First-principles data

* PbCd4Se5 (space group I-4): DFT (PBEsol) elastic constant C33 57.47 GPa, elastic constant C44 9.61 GPa, Poisson's ratio (Hill) 0.416, speed of sound (longitudinal, polycrystalline) 3.170 km s⁻¹, polycrystalline transverse sound velocity 1.203 km s⁻¹, θD from the mean sound velocity 130.7 K
* BaPd2Ag4 (space group I4/mmm): HSE06 hybrid DFT elastic constant C33 133.1 GPa, elastic constant C44 23.94 GPa, Poisson's ratio (Hill) 0.350
* Nb2TeSe3 (space group P3m1): rVV10 elastic constant C33 50.98 GPa, elastic constant C44 12.83 GPa, Poisson's ratio (Hill) 0.265
* LiAlS2 (space group P-4m2): DFT (PBEsol) elastic constant C33 68.35 GPa, elastic constant C44 21.78 GPa, Poisson's ratio (Hill) 0.319, speed of sound (longitudinal, polycrystalline) 6.152 km s⁻¹, polycrystalline transverse sound velocity 3.175 km s⁻¹, θD from the mean sound velocity 394.6 K
* KSrBiI6 (space group P312): DFT (PBEsol) elastic constant C33 9.97 GPa, elastic constant C44 3.42 GPa, Poisson's ratio (Hill) 0.360, speed of sound (longitudinal, polycrystalline) 1.785 km s⁻¹, polycrystalline transverse sound velocity 0.835 km s⁻¹, θD from the mean sound velocity 77.61 K
* LiYTe2 (space group I41/amd): DFT-LDA elastic constant C33 71.64 GPa, elastic constant C44 19.45 GPa, Poisson's ratio (Hill) 0.251, speed of sound (longitudinal, polycrystalline) 3.853 km s⁻¹, polycrystalline transverse sound velocity 2.221 km s⁻¹, θD from the mean sound velocity 245.5 K
* SnZrBr6 (space group R-3): HSEsol elastic constant C33 32.94 GPa, elastic constant C44 15.82 GPa, Poisson's ratio (Hill) 0.245, speed of sound (longitudinal, polycrystalline) 2.642 km s⁻¹, polycrystalline transverse sound velocity 1.535 km s⁻¹, θD from the mean sound velocity 160.4 K
* Hg3Zn3S4Se2 (space group P3m1): DFT (PBEsol) elastic constant C33 118.5 GPa, elastic constant C44 18.29 GPa, Poisson's ratio (Hill) 0.349, speed of sound (longitudinal, polycrystalline) 3.763 km s⁻¹, polycrystalline transverse sound velocity 1.813 km s⁻¹, θD from the mean sound velocity 212.6 K
* SrCdSn (space group P63mc): DFT (PBEsol) elastic constant C33 56.02 GPa, elastic constant C44 39.30 GPa, Poisson's ratio (Hill) 0.208, speed of sound (longitudinal, polycrystalline) 3.668 km s⁻¹, polycrystalline transverse sound velocity 2.228 km s⁻¹, θD from the mean sound velocity 241.3 K
* KAsF6 (space group R-3): DFT (PBEsol) elastic constant C33 11.32 GPa, elastic constant C44 6.66 GPa, Poisson's ratio (Hill) 0.148, speed of sound (longitudinal, polycrystalline) 1.610 km s⁻¹, polycrystalline transverse sound velocity 1.035 km s⁻¹, θD from the mean sound velocity 131.3 K
* rocksaline MgMoN2, at 3 GPa: DFT (PBEsol) elastic constant C33 554.0 GPa, elastic constant C44 188.9 GPa, Poisson's ratio (Hill) 0.202, speed of sound (longitudinal, polycrystalline) 9.191 km s⁻¹, polycrystalline transverse sound velocity 5.614 km s⁻¹, θD from the mean sound velocity 873.0 K
* Cs2PbCl5Br (space group I4mm): DFT (PBEsol) elastic constant C33 16.03 GPa, elastic constant C44 7.32 GPa, Poisson's ratio (Hill) 0.272, speed of sound (longitudinal, polycrystalline) 2.109 km s⁻¹, polycrystalline transverse sound velocity 1.181 km s⁻¹, θD from the mean sound velocity 122.8 K
* RbMgSbCl6 (space group P312): DFT (PBEsol) elastic constant C33 14.76 GPa, elastic constant C44 6.50 GPa, Poisson's ratio (Hill) 0.334, speed of sound (longitudinal, polycrystalline) 2.982 km s⁻¹, polycrystalline transverse sound velocity 1.490 km s⁻¹, θD from the mean sound velocity 158.0 K
* CsBaGaCl6 (space group P312): DFT (PBEsol) elastic constant C33 10.97 GPa, elastic constant C44 5.40 GPa, Poisson's ratio (Hill) 0.354, speed of sound (longitudinal, polycrystalline) 2.525 km s⁻¹, polycrystalline transverse sound velocity 1.200 km s⁻¹, θD from the mean sound velocity 121.8 K
* KLiZnSe2 (space group I-4m2): DFT (PBEsol) elastic constant C33 46.60 GPa, elastic constant C44 9.13 GPa, Poisson's ratio (Hill) 0.272, speed of sound (longitudinal, polycrystalline) 3.532 km s⁻¹, polycrystalline transverse sound velocity 1.976 km s⁻¹, θD from the mean sound velocity 231.6 K
* Sr2Cu2SiGe (space group P-6m2): HSE06 hybrid DFT elastic constant C33 95.57 GPa, elastic constant C44 31.42 GPa, Poisson's ratio (Hill) 0.382, speed of sound (longitudinal, polycrystalline) 3.957 km s⁻¹, polycrystalline transverse sound velocity 1.730 km s⁻¹, θD from the mean sound velocity 203.3 K
* RhIn2 (space group I4/mcm): DFT (PBEsol) elastic constant C33 159.8 GPa, elastic constant C44 46.73 GPa, Poisson's ratio (Hill) 0.314, speed of sound (longitudinal, polycrystalline) 3.981 km s⁻¹, polycrystalline transverse sound velocity 2.073 km s⁻¹, θD from the mean sound velocity 256.5 K
* Ca2Cu2BiAs (space group P-6m2): DFT (PBEsol) elastic constant C33 64.68 GPa, elastic constant C44 31.27 GPa, Poisson's ratio (Hill) 0.254, speed of sound (longitudinal, polycrystalline) 4.075 km s⁻¹, polycrystalline transverse sound velocity 2.340 km s⁻¹, θD from the mean sound velocity 277.3 K
* TaWRu4Pt2 (space group I4/mmm): HSE06 hybrid DFT elastic constant C33 499.9 GPa, elastic constant C44 272.9 GPa, Poisson's ratio (Hill) 0.240, speed of sound (longitudinal, polycrystalline) 6.049 km s⁻¹, polycrystalline transverse sound velocity 3.536 km s⁻¹, θD from the mean sound velocity 480.4 K
* LiScPb2O6 (space group R3): DFT (PBEsol) elastic constant C33 152.2 GPa, elastic constant C44 51.65 GPa, Poisson's ratio (Hill) 0.285, speed of sound (longitudinal, polycrystalline) 4.816 km s⁻¹, polycrystalline transverse sound velocity 2.641 km s⁻¹, θD from the mean sound velocity 377.4 K
* MoCoP (space group P-62m): DFT (PBEsol) elastic constant C33 430.9 GPa, elastic constant C44 151.5 GPa, Poisson's ratio (Hill) 0.283, speed of sound (longitudinal, polycrystalline) 7.347 km s⁻¹, polycrystalline transverse sound velocity 4.043 km s⁻¹, θD from the mean sound velocity 589.0 K
* CaZr2Ir2 (space group I4/mmm): DFT (PBEsol) elastic constant C33 197.5 GPa, elastic constant C44 29.01 GPa, Poisson's ratio (Hill) 0.376, speed of sound (longitudinal, polycrystalline) 4.341 km s⁻¹, polycrystalline transverse sound velocity 1.933 km s⁻¹, θD from the mean sound velocity 232.1 K
* Ba2Mg3Ge (space group R-3m): DFT (PBEsol) elastic constant C33 53.03 GPa, elastic constant C44 19.66 GPa, Poisson's ratio (Hill) 0.242, speed of sound (longitudinal, polycrystalline) 3.709 km s⁻¹, polycrystalline transverse sound velocity 2.163 km s⁻¹, θD from the mean sound velocity 233.1 K
* Zr4N3 (space group I4/mmm): DFT (PBEsol) elastic constant C33 390.7 GPa, elastic constant C44 120.8 GPa, Poisson's ratio (Hill) 0.293, speed of sound (longitudinal, polycrystalline) 7.129 km s⁻¹, polycrystalline transverse sound velocity 3.857 km s⁻¹, θD from the mean sound velocity 537.7 K